Relaxed structures from a DFT study of the Ga vacancy at the Ga core of the 90° Shockley partial in GaSb (F-43m)

They can include metastable forms and reference structures, such as a clean host or a free molecule. Learned potentials proposed many of the starting structures, and made any amorphous part.

The defect in the dipole's cell (Ga287Sb288, charge -2, net moment 1 μB), relaxed in r2SCAN:
575
Lattice="21.2393 -21.3152 0.0118 23.7565 21.3152 -0.032 0 0 17.3492" pbc="T T T"
Sb 22.131 -18.206 0.02
Ga 24.607 -17.307 0.023
Sb 24.494 -14.65 0.014
Sb 16.973 -14.638 0.012
Ga 19.484 -13.747 0.016
Ga 26.961 -13.715 0.008
Sb 11.88 -11.103 0.021
Sb 19.443 -11.086 0.009
Sb 26.924 -11.074 0.001
Ga 21.952 -10.201 0.007
Sb 29.427 -7.556 -0.007
Sb 21.976 -7.544 0.004
Ga 24.483 -6.652 0.001
Ga 31.919 -6.695 0.011
Ga 9.322 -6.612 0.019
Ga 16.982 -6.608 -0.001
Sb 31.951 -4.051 0.001
Sb 24.592 -3.996 0.001
Sb 9.253 -3.94 0.025
Ga 4.159 -3.104 0.024
Ga 19.62 -3.086 -0.006
Ga 27.097 -3.094 -0.007
Ga 22.455 0.447 -0.011
Ga 1.257 0.452 0.045
Sb 8.283 3.109 0.001
Sb 22.828 3.095 -0.01
Sb 38.348 3.059 -0.001
Ga 33.043 3.882 0.049
Ga 25.354 3.998 -0.005
Ga 40.843 4.017 -0.01
Sb 18.044 6.649 -0.013
Sb 33.088 6.584 0.013
Sb 25.49 6.66 -0.005
Ga 20.524 7.542 -0.013
Ga 28.013 7.544 0.001
Ga 35.617 7.514 -0.01
Sb 20.567 10.195 -0.008
Sb 28.062 10.211 -0.003
Ga 15.615 11.046 0.014
Ga 23.052 11.1 -0.013
Ga 30.582 11.099 0.009
Sb 23.025 13.758 -0.016
Sb 30.569 13.773 -0.004
Ga 18.056 14.577 -0.023
Ga 25.517 14.653 -0.013
Sb 25.419 17.312 -0.018
Ga 20.408 18.182 -0.019
Sb 3.803 -0.446 0.119
Ga 8.74 0.446 0.12
Sb 15.587 13.681 0.051
Ga 34.45 -3.265 0.152
Sb 34.938 -0.681 0.609
Ga 12.117 0.707 1.833
Sb 37.583 -0.642 1.909
Sb 16.016 -0.267 1.908
Sb 13.252 -3.876 2.031
Ga 14.418 4.054 2.028
Sb 30.631 -11.09 2.144
Ga 13.171 -6.557 2.105
Ga 15.851 -2.916 2.133
Sb 31.045 -0.483 2.106
Ga 18.606 0.424 2.118
Ga 26.19 0.46 2.128
Ga 42.535 0.473 2.142
Sb 19.083 3.076 2.118
Sb 11.875 3.302 2.084
Ga 7.044 4.059 2.14
Sb 14.357 6.691 2.147
Ga 9.423 7.599 2.1
Sb 21.661 17.284 2.145
Ga 24.129 18.192 2.148
Sb 18.393 -18.193 2.178
Ga 20.883 -17.293 2.186
Sb 20.756 -14.641 2.179
Sb 28.197 -14.617 2.16
Ga 15.652 -13.797 2.18
Ga 23.249 -13.753 2.178
Sb 15.65 -11.108 2.172
Sb 23.203 -11.098 2.171
Ga 33.135 -10.284 2.153
Ga 10.618 -10.172 2.193
Ga 18.173 -10.201 2.18
Ga 25.693 -10.198 2.173
Sb 33.117 -7.659 2.157
Sb 10.634 -7.476 2.185
Sb 18.205 -7.53 2.18
Sb 25.714 -7.548 2.166
Ga 28.208 -6.663 2.159
Ga 20.732 -6.649 2.175
Sb 5.471 -3.966 2.199
Sb 20.841 -3.989 2.173
Sb 28.296 -4.01 2.157
Ga 38.002 -3.249 2.15
Ga 23.366 -3.096 2.166
Ga 30.793 -3.143 2.175
Ga 7.983 -3.021 2.231
Sb 23.653 -0.443 2.165
Sb 4.61 3.101 2.181
Sb 26.608 3.102 2.157
Ga 36.924 3.85 2.159
Ga 21.584 3.975 2.151
Ga 29.183 3.967 2.163
Sb 21.743 6.638 2.155
Sb 29.28 6.641 2.166
Sb 36.879 6.562 2.152
Ga 16.839 7.542 2.154
Ga 24.241 7.549 2.16
Ga 31.83 7.492 2.195
Sb 16.852 10.178 2.176
Sb 24.298 10.212 2.159
Sb 31.864 10.19 2.175
Ga 19.327 11.077 2.16
Ga 26.803 11.111 2.162
Sb 19.292 13.727 2.159
Sb 26.791 13.777 2.159
Ga 21.766 14.631 2.154
Ga 29.301 14.682 2.167
Sb 23.796 20.852 2.164
Ga 35.591 -6.81 2.257
Sb 35.563 -4.181 2.337
Ga 5.125 0.461 2.265
Sb 34.273 2.997 2.269
Sb 7.731 -0.35 2.436
Ga 33.508 0.431 2.538
Sb 12.701 -0.458 4.128
Ga 12.046 -3.056 4.245
Sb 41.25 -0.464 4.244
Ga 38.673 0.444 4.176
Sb 16.971 -14.654 4.342
Sb 24.487 -14.655 4.348
Ga 19.483 -13.761 4.345
Ga 26.965 -13.764 4.344
Sb 19.448 -11.101 4.339
Sb 26.911 -11.119 4.337
Ga 14.393 -10.164 4.333
Ga 21.956 -10.212 4.339
Ga 29.392 -10.245 4.32
Sb 21.987 -7.554 4.332
Sb 29.382 -7.614 4.326
Sb 14.412 -7.473 4.31
Ga 31.883 -6.844 4.325
Ga 24.49 -6.654 4.333
Ga 16.954 -6.59 4.343
Sb 31.877 -4.229 4.318
Sb 39.219 -4.067 4.342
Sb 24.601 -3.999 4.325
Sb 17.025 -3.919 4.328
Ga 19.591 -3.073 4.335
Ga 27.105 -3.104 4.324
Sb 19.839 -0.419 4.331
Sb 27.363 -0.45 4.308
Ga 15.269 0.404 4.32
Ga 22.41 0.449 4.335
Ga 29.861 0.434 4.257
Ga 1.269 0.458 4.334
Sb 15.429 3.092 4.284
Sb 22.826 3.094 4.317
Sb 38.32 3.088 4.31
Ga 17.921 3.966 4.305
Ga 25.358 3.997 4.319
Ga 40.841 4.001 4.306
Ga 10.652 4.165 4.296
Sb 18.03 6.624 4.325
Sb 25.496 6.664 4.325
Sb 10.652 6.78 4.274
Ga 20.515 7.523 4.323
Ga 35.622 7.499 4.332
Ga 13.15 7.581 4.312
Ga 28.021 7.556 4.327
Sb 13.128 10.209 4.328
Sb 20.559 10.177 4.324
Sb 28.078 10.23 4.328
Ga 23.043 11.087 4.328
Ga 30.603 11.132 4.333
Sb 23.015 13.745 4.324
Sb 30.614 13.82 4.33
Ga 18.056 14.6 4.333
Ga 25.504 14.64 4.324
Sb 25.397 17.297 4.318
Ga 20.415 18.199 4.306
Sb 22.136 -18.205 4.354
Ga 24.611 -17.304 4.361
Sb 11.88 -11.114 4.355
Ga 9.381 -6.524 4.364
Sb 9.389 -3.816 4.376
Ga 4.126 -3.117 4.355
Sb 3.782 -0.456 4.362
Sb 30.419 3.056 4.355
Sb 8.207 3.232 4.35
Ga 33.045 3.885 4.447
Sb 33.084 6.584 4.395
Ga 15.625 11.03 4.351
Sb 15.607 13.657 4.386
Ga 34.292 -3.292 4.502
Ga 8.81 0.669 4.739
Sb 33.798 -0.697 4.996
Ga 11.055 0.663 5.824
Sb 31.169 -0.66 6.273
Sb 37.686 -0.497 6.412
Ga 42.504 0.454 6.425
Sb 11.825 3.159 6.406
Sb 18.364 -18.207 6.513
Ga 20.862 -17.311 6.52
Sb 20.744 -14.655 6.517
Sb 28.191 -14.609 6.532
Ga 23.24 -13.767 6.519
Ga 15.704 -13.747 6.512
Sb 15.677 -11.077 6.497
Sb 23.194 -11.111 6.511
Sb 30.631 -11.084 6.494
Ga 33.128 -10.254 6.51
Ga 10.62 -10.179 6.524
Ga 18.198 -10.195 6.505
Ga 25.684 -10.216 6.504
Sb 25.701 -7.567 6.503
Sb 33.113 -7.626 6.52
Sb 10.633 -7.484 6.53
Sb 18.229 -7.533 6.491
Ga 28.194 -6.699 6.498
Ga 13.172 -6.57 6.505
Ga 20.752 -6.65 6.497
Sb 28.257 -4.056 6.499
Sb 5.428 -4.009 6.519
Sb 20.869 -3.992 6.481
Sb 13.22 -3.883 6.502
Ga 30.751 -3.261 6.472
Ga 37.965 -3.163 6.49
Ga 7.92 -3.057 6.528
Ga 23.395 -3.095 6.495
Ga 15.82 -3.013 6.54
Sb 23.698 -0.444 6.478
Ga 26.22 0.471 6.488
Sb 4.596 3.114 6.525
Sb 19.109 3.084 6.494
Sb 26.597 3.115 6.496
Ga 14.317 4.014 6.466
Ga 21.618 3.977 6.491
Ga 29.154 3.995 6.495
Ga 37.036 3.979 6.518
Ga 7.04 4.071 6.544
Sb 21.746 6.641 6.495
Sb 36.95 6.65 6.499
Sb 14.33 6.66 6.482
Sb 29.269 6.661 6.503
Ga 16.823 7.515 6.495
Ga 24.248 7.54 6.496
Ga 31.808 7.537 6.531
Ga 9.424 7.6 6.464
Sb 16.847 10.156 6.515
Sb 24.295 10.202 6.496
Sb 31.854 10.218 6.511
Ga 19.326 11.057 6.493
Ga 26.8 11.092 6.498
Sb 19.301 13.704 6.487
Sb 26.774 13.754 6.494
Ga 21.766 14.641 6.49
Ga 29.279 14.646 6.495
Sb 21.665 17.301 6.48
Ga 24.136 18.206 6.486
Sb 23.818 20.87 6.472
Ga 35.602 -6.803 6.557
Sb 35.571 -4.174 6.61
Sb 7.338 -0.439 6.642
Ga 18.655 0.439 6.564
Ga 4.862 0.452 6.579
Sb 34.515 3.052 6.61
Sb 16.055 -0.352 6.728
Ga 35.237 0.472 6.869
Sb 11.055 -0.419 8.291
Sb 14.45 -7.523 8.65
Sb 39.217 -4.097 8.635
Ga 11.719 -3.02 8.575
Sb 20.013 -0.463 8.65
Sb 27.534 -0.451 8.591
Sb 41.394 -0.465 8.632
Ga 30.129 0.441 8.572
Ga 38.898 0.422 8.563
Sb 30.463 3.088 8.636
Ga 10.689 4.096 8.591
Sb 10.649 6.723 8.621
Ga 18.058 14.577 8.647
Ga 20.412 18.185 8.65
Sb 22.122 -18.208 8.696
Ga 24.596 -17.307 8.7
Sb 24.49 -14.65 8.69
Sb 16.976 -14.642 8.687
Ga 19.487 -13.754 8.688
Ga 26.957 -13.715 8.688
Sb 11.882 -11.103 8.696
Sb 19.449 -11.093 8.679
Sb 26.923 -11.073 8.679
Ga 14.407 -10.199 8.672
Ga 21.958 -10.203 8.679
Ga 29.411 -10.19 8.66
Sb 21.988 -7.544 8.672
Sb 29.427 -7.548 8.671
Ga 16.992 -6.651 8.669
Ga 31.924 -6.698 8.685
Ga 9.304 -6.628 8.699
Ga 24.495 -6.649 8.672
Sb 9.216 -3.962 8.707
Sb 17.108 -3.993 8.656
Sb 24.614 -3.989 8.667
Sb 31.966 -4.049 8.685
Ga 4.149 -3.106 8.702
Ga 19.66 -3.11 8.665
Ga 27.126 -3.093 8.67
Ga 1.242 0.45 8.722
Ga 22.527 0.449 8.655
Sb 8.273 3.108 8.679
Sb 22.846 3.099 8.665
Sb 38.349 3.055 8.674
Sb 15.514 3.236 8.679
Ga 33.068 3.908 8.722
Ga 17.996 4.047 8.668
Ga 25.37 4.001 8.671
Ga 40.845 4.012 8.665
Sb 33.092 6.601 8.685
Sb 18.062 6.683 8.672
Sb 25.493 6.661 8.67
Ga 28.016 7.539 8.678
Ga 35.625 7.517 8.666
Ga 13.136 7.562 8.65
Ga 20.545 7.56 8.666
Sb 13.125 10.19 8.656
Sb 20.572 10.208 8.669
Sb 28.059 10.205 8.673
Ga 15.617 11.035 8.682
Ga 23.057 11.106 8.664
Ga 30.577 11.09 8.686
Sb 15.593 13.667 8.712
Sb 23.023 13.762 8.661
Sb 30.555 13.761 8.673
Ga 25.515 14.655 8.664
Sb 25.411 17.313 8.659
Ga 34.47 -3.266 8.822
Sb 3.783 -0.449 8.796
Ga 8.585 0.426 8.796
Ga 14.935 0.677 9.002
Sb 34.992 -0.683 9.276
Ga 12.673 0.668 10.065
Sb 37.605 -0.656 10.6
Sb 13.241 -3.857 10.696
Sb 11.889 3.165 10.722
Sb 28.194 -14.621 10.839
Sb 23.205 -11.095 10.848
Sb 30.627 -11.084 10.822
Ga 33.128 -10.273 10.835
Ga 18.183 -10.214 10.85
Ga 25.694 -10.192 10.85
Sb 33.112 -7.648 10.842
Sb 25.72 -7.54 10.844
Ga 20.748 -6.658 10.845
Ga 28.214 -6.651 10.839
Ga 13.181 -6.546 10.778
Sb 20.875 -3.997 10.846
Sb 28.316 -3.997 10.843
Ga 38.018 -3.265 10.823
Ga 23.401 -3.093 10.837
Ga 15.882 -3.049 10.808
Sb 31.116 -0.478 10.831
Sb 23.747 -0.445 10.82
Ga 18.91 0.439 10.848
Ga 26.302 0.453 10.79
Ga 42.529 0.47 10.822
Sb 19.143 3.099 10.841
Sb 26.633 3.104 10.829
Ga 36.931 3.858 10.834
Ga 21.637 3.993 10.838
Ga 29.206 3.956 10.845
Ga 7.037 4.053 10.815
Ga 14.307 4.145 10.829
Sb 29.292 6.634 10.838
Sb 36.886 6.567 10.829
Sb 21.758 6.652 10.836
Sb 14.356 6.757 10.841
Ga 9.417 7.606 10.779
Ga 16.852 7.558 10.847
Ga 24.255 7.556 10.839
Sb 24.302 10.217 10.836
Ga 19.331 11.088 10.838
Ga 26.806 11.112 10.839
Sb 19.293 13.735 10.834
Sb 26.788 13.776 10.836
Ga 21.766 14.637 10.831
Ga 29.297 14.678 10.846
Sb 21.659 17.29 10.821
Ga 24.127 18.196 10.827
Sb 18.39 -18.195 10.857
Ga 20.88 -17.294 10.865
Sb 20.755 -14.64 10.857
Ga 15.657 -13.796 10.856
Ga 23.248 -13.751 10.856
Sb 15.655 -11.11 10.85
Ga 10.623 -10.167 10.869
Sb 10.641 -7.469 10.859
Sb 18.222 -7.546 10.852
Ga 35.599 -6.835 10.916
Sb 5.46 -3.971 10.877
Ga 30.819 -3.136 10.867
Ga 7.968 -3.027 10.921
Sb 16.42 -0.433 10.872
Sb 34.287 3.019 10.937
Sb 4.601 3.101 10.858
Ga 31.837 7.498 10.874
Sb 16.856 10.191 10.854
Sb 31.868 10.195 10.851
Sb 23.797 20.856 10.851
Sb 35.589 -4.217 10.988
Ga 5.092 0.458 10.953
Sb 7.678 -0.364 11.135
Ga 33.603 0.441 11.201
Sb 12.748 -0.384 12.58
Ga 12.098 -2.964 12.926
Sb 41.247 -0.463 12.928
Ga 38.671 0.447 12.868
Ga 10.681 4.131 12.909
Sb 10.661 6.756 12.928
Sb 22.136 -18.203 13.034
Ga 24.612 -17.303 13.039
Sb 16.971 -14.653 13.02
Sb 24.488 -14.652 13.026
Ga 19.483 -13.759 13.023
Ga 26.966 -13.759 13.02
Sb 11.883 -11.11 13.03
Sb 19.449 -11.098 13.019
Sb 26.913 -11.112 13.014
Ga 14.394 -10.156 13.007
Ga 21.957 -10.209 13.016
Ga 29.393 -10.231 12.998
Sb 21.991 -7.551 13.013
Sb 29.388 -7.598 13.007
Sb 14.418 -7.463 12.984
Ga 31.884 -6.802 13.009
Ga 16.969 -6.61 13.012
Ga 24.494 -6.647 13.011
Ga 9.395 -6.503 13.038
Sb 31.906 -4.185 13.021
Sb 39.22 -4.069 13.025
Sb 24.613 -3.992 13.009
Sb 17.061 -3.949 13.021
Sb 9.428 -3.793 13.04
Ga 4.127 -3.117 13.036
Ga 19.626 -3.084 13.005
Ga 27.12 -3.094 13.013
Sb 27.418 -0.446 13.006
Ga 22.531 0.448 13.012
Ga 29.942 0.403 13.033
Ga 1.275 0.46 13.028
Sb 30.429 3.048 13.041
Sb 15.44 3.076 12.96
Sb 22.855 3.101 13.006
Sb 38.315 3.091 12.991
Sb 8.223 3.224 13.016
Ga 17.92 3.966 13.015
Ga 25.382 3.998 13
Ga 40.838 4.001 12.985
Sb 18.035 6.627 13.01
Sb 25.509 6.665 13
Ga 20.518 7.527 13.004
Ga 35.624 7.503 13.008
Ga 13.142 7.6 13.014
Ga 28.033 7.556 13.001
Sb 13.122 10.225 13.011
Sb 20.56 10.182 13.001
Sb 28.086 10.231 13.001
Ga 15.623 11.037 13.031
Ga 23.044 11.091 13.005
Ga 30.61 11.139 13.011
Sb 23.014 13.749 13.001
Sb 30.626 13.829 13.004
Ga 18.055 14.599 13.011
Ga 25.505 14.642 13.001
Sb 25.396 17.3 12.997
Ga 20.414 18.2 12.985
Ga 34.354 -3.294 13.14
Sb 3.793 -0.454 13.069
Sb 19.997 -0.44 13.066
Ga 15.274 0.374 13.096
Ga 33.045 3.883 13.123
Sb 33.089 6.583 13.072
Sb 15.604 13.662 13.064
Ga 8.83 0.659 13.4
Sb 33.938 -0.718 13.564
Ga 11.149 0.735 14.347
Sb 11.871 3.202 15.046
Sb 31.286 -0.578 15.079
Sb 37.703 -0.5 15.11
Ga 42.504 0.455 15.107
Ga 9.436 7.588 15.12
Sb 18.364 -18.205 15.192
Ga 20.863 -17.307 15.199
Sb 20.744 -14.65 15.196
Sb 28.199 -14.609 15.204
Ga 23.24 -13.761 15.195
Ga 15.699 -13.745 15.186
Sb 15.674 -11.073 15.172
Sb 23.195 -11.104 15.189
Sb 30.636 -11.092 15.162
Ga 10.624 -10.167 15.199
Ga 18.195 -10.188 15.184
Ga 25.685 -10.205 15.179
Ga 33.126 -10.243 15.192
Sb 25.706 -7.555 15.182
Sb 33.111 -7.617 15.197
Sb 10.648 -7.469 15.2
Sb 18.224 -7.526 15.178
Ga 35.6 -6.794 15.24
Ga 28.199 -6.675 15.177
Ga 20.748 -6.646 15.177
Ga 13.181 -6.53 15.173
Sb 5.446 -4.001 15.192
Sb 20.862 -3.991 15.176
Sb 28.283 -4.031 15.185
Sb 13.27 -3.842 15.165
Ga 30.763 -3.156 15.155
Ga 37.968 -3.165 15.175
Ga 7.949 -3.061 15.192
Ga 23.389 -3.096 15.174
Ga 15.872 -2.896 15.183
Sb 23.71 -0.447 15.19
Ga 18.625 0.418 15.192
Ga 26.223 0.467 15.175
Sb 4.611 3.115 15.199
Sb 19.1 3.073 15.192
Sb 26.605 3.113 15.18
Ga 14.401 3.98 15.209
Ga 21.599 3.975 15.168
Ga 29.162 3.998 15.179
Ga 37.022 3.976 15.196
Ga 7.056 4.069 15.206
Sb 14.342 6.637 15.152
Sb 21.75 6.639 15.171
Sb 36.946 6.647 15.174
Sb 29.273 6.664 15.18
Ga 16.818 7.527 15.177
Ga 24.25 7.54 15.169
Ga 31.812 7.537 15.209
Sb 16.845 10.168 15.194
Sb 24.299 10.203 15.17
Sb 31.861 10.221 15.187
Ga 19.326 11.059 15.17
Ga 26.804 11.095 15.17
Sb 19.301 13.706 15.165
Sb 26.782 13.759 15.167
Ga 21.764 14.643 15.166
Ga 29.289 14.653 15.168
Sb 21.663 17.302 15.159
Ga 24.135 18.206 15.165
Sb 23.816 20.869 15.156
Sb 35.571 -4.168 15.291
Sb 7.421 -0.435 15.349
Ga 4.923 0.458 15.272
Sb 34.505 3.037 15.288
Sb 16.047 -0.258 15.51
Ga 35.248 0.458 15.521
Sb 11.3 -0.368 16.924
Ga 29.998 0.429 17.214
Ga 38.911 0.432 17.243
Ga 10.687 4.103 17.222
Ga 14.403 -10.187 17.345
Ga 29.414 -10.198 17.329
Sb 14.448 -7.51 17.319
Sb 39.212 -4.098 17.32
Sb 17.07 -3.952 17.337
Ga 11.777 -3.016 17.261
Sb 27.438 -0.452 17.323
Sb 41.396 -0.468 17.313
Sb 19.933 -0.439 17.339
Sb 15.488 2.851 17.31
Sb 30.434 3.071 17.328
Ga 17.83 4.011 17.322
Sb 10.662 6.73 17.287
Ga 13.157 7.55 17.315
Sb 13.131 10.18 17.327
